formula & space group & theory & result \\
\hline
Ce$_2$I$_3$Cl$_2$ & C2/m, #12 & r2SCAN+U & electron density-of-states effective mass 19 m_0; 300 K effective density of conduction-band states N$_C$ 2.1e+21 cm⁻³; energy offset of the next same-spin conduction band 0.20 eV; hole effective mass 35 m_0; m*$_{DOS}$,h 16 m_0; N$_v$ at 300 K 1.6e+21 cm⁻³ \\
KRhNpS$_3$ & Cmcm, #63 & r²SCAN & electron density-of-states effective mass 3.2 m_0; 300 K effective density of conduction-band states N$_C$ 1.4e+20 cm⁻³; energy offset of the next same-spin conduction band 0.01 eV; hole effective mass 3.5 m_0; m*$_{DOS}$,h 9.2 m_0; N$_v$ at 300 K 7e+20 cm⁻³ \\
Bi2Ru2O7 & Fd-3m & HSE06 & electron density-of-states effective mass 1.8 m_0; 300 K effective density of conduction-band states N$_C$ 5.9e+19 cm⁻³; hole effective mass 1.5 m_0; m*$_{DOS}$,h 2.8 m_0; N$_v$ at 300 K 1.2e+20 cm⁻³ \\
ordered RbLiSe$_{0.5}$S$_{0.5}$ & P4mm, #99 & r2SCAN+rVV10 & electron density-of-states effective mass 0.32 m_0; 300 K effective density of conduction-band states N$_C$ 4.5e+18 cm⁻³; gap to the next-higher conduction band 0.47 eV; hole effective mass 1.4 m_0; m*$_{DOS}$,h 2.9 m_0; N$_v$ at 300 K 1.3e+20 cm⁻³ \\
SrLaMnTaO$_6$ & Pc, #7 & r2SCAN+U & electron density-of-states effective mass 3.2 m_0; 300 K effective density of conduction-band states N$_C$ 1.4e+20 cm⁻³; energy offset of the next same-spin conduction band 0.11 eV; hole effective mass 12 m_0; m*$_{DOS}$,h 13 m_0; N$_v$ at 300 K 1.2e+21 cm⁻³ \\
Na$_2$YCuF$_8$ & P$\bar{1}$, #2 & r²SCAN & electron density-of-states effective mass 21 m_0; 300 K effective density of conduction-band states N$_C$ 2.4e+21 cm⁻³; hole effective mass 4.9 m_0; m*$_{DOS}$,h 11 m_0; N$_v$ at 300 K 9.2e+20 cm⁻³; valence-band separation E$_{v1}$ − E$_{v2}$ 0.10 eV \\
Pb6(Te2O6)(TeO3)2Br4 & C2/m & r²SCAN & electron density-of-states effective mass 0.75 m_0; 300 K effective density of conduction-band states N$_C$ 1.6e+19 cm⁻³; gap to the next-higher conduction band 0.30 eV; hole effective mass 3.2 m_0; m*$_{DOS}$,h 5.7 m_0; N$_v$ at 300 K 3.4e+20 cm⁻³ \\
Ta$_3$SBr$_6$Cl & P3m1, #156 & r2SCAN+rVV10 & electron density-of-states effective mass 5.8 m_0; 300 K effective density of conduction-band states N$_C$ 3.5e+20 cm⁻³; gap to the next-higher conduction band 0.95 eV; hole effective mass 7.2 m_0; m*$_{DOS}$,h 10 m_0; N$_v$ at 300 K 8e+20 cm⁻³ \\